With r²SCAN, we obtain for a Ti-on-Hf substitution in Mg3Hf2 (R-3m) (1 of 14 replaced) a mean density of states in a window of roughly ±0.4 eV centred on E_F of 0.597 states/eV per atom.
Calculations on a neutral In vacancy (site 2 of 3) in Ca2AgIn8 (P4/mmm) (supercell size: 33 atoms) with LDA yield a mean density of states in a window of roughly ±0.4 eV centred on E_F of 0.446 states/eV per atom.
Calculations on a neutral N vacancy (site 1 of 3) in Ti8C3N5 (P-1) (32-atom cell) with r²SCAN yield a mean density of states in a window of roughly ±0.4 eV centred on E_F of 0.333 states/eV per atom.
With r²SCAN, we obtain for Sb substituting for Pd in PdIn (Pm-3m) (1 in 16) a mean density of states in a window of roughly ±0.4 eV centred on E_F of 0.317 states/eV per atom.
Calculations on a neutral Ga-on-Mg antisite defect in MgGa5 (R32) (supercell size: 24 atoms) with r²SCAN yield a mean density of states in a window of roughly ±0.4 eV centred on E_F of 0.347 states/eV per atom.
With r2SCAN+rVV10, we obtain for Nb2AlC MAX phase (P63/mmc) a mean density of states in a window of roughly ±0.4 eV centred on E_F of 0.335 states/eV per atom.
With r²SCAN, we obtain for a neutral O interstitial in CsCu4S3 (P4/mmm) (32-atom cell) a mean density of states in a window of roughly ±0.4 eV centred on E_F of 0.482 states/eV per atom.
Calculations on a P-on-B substitution in LaOs2B2 (Fddd) (1 of 12 replaced) with r2SCAN+D3(BJ)+SOC yield a mean density of states in a window of roughly ±0.4 eV centred on E_F of 0.353 states/eV per atom.
With HSE, we obtain for Zr2PdNi3Al2 (P3m1) a mean density of states in a window of roughly ±0.4 eV centred on E_F of 0.472 states/eV per atom.
Calculations on a W-on-Ti substitution (6-fold site) in Ti10CuSb5 (C2) (1 of 20 replaced) with r2SCAN+SOC yield a mean density of states in a window of roughly ±0.4 eV centred on E_F of 0.830 states/eV per atom.
Calculations on a Zn-on-Si substitution (4-fold site) in Mo2CoNiSi2 (R3m) (1 of 8 replaced) with LDA yield a mean density of states in a window of roughly ±0.4 eV centred on E_F of 1.145 states/eV per atom.
With HSE, we obtain for enargite-type Cu3SbS4 a mean density of states in a window of roughly ±0.4 eV centred on E_F of 0.007 states/eV per atom.
Calculations on Cu2Fe3Al3 (Immm) with r²SCAN (remark: doubtful: it relaxed to a cell whose proportions differ from the given one's by over 8%) yield a mean density of states in a window of roughly ±0.4 eV centred on E_F of 0.475 states/eV per atom, a spin polarization near the Fermi level of -15.17 % and a maximum local spin moment of 2.419 μ_B.
With r2SCAN+rVV10, we obtain for WHfTe4 (Cm) a mean density of states in a window of roughly ±0.4 eV centred on E_F of 0.609 states/eV per atom, a G_Hill of 22.28 GPa, a VRH Young's modulus of 56.26 GPa and a VRH Poisson's ratio of 0.263.
With GGA-PBEsol, we obtain for a Cu-on-Zn substitution (site 2 of 3) in Ca2Pt3PdZn4 (C222) (1 of 12 replaced) (remark: doubtful: it relaxed to a cell whose proportions differ from the given one's by over 8%) a mean density of states in a window of roughly ±0.4 eV centred on E_F of 0.291 states/eV per atom.
Calculations on a neutral Ti vacancy in TiPt2S2Se4 (P-3m1) (supercell size: 36 atoms) with r2SCAN+D3(BJ) (remark: doubtful: the average over energy may be far from the value at the Fermi level itself, and can even change the other way) yield a mean density of states in a window of roughly ±0.4 eV centred on E_F of 0.354 states/eV per atom.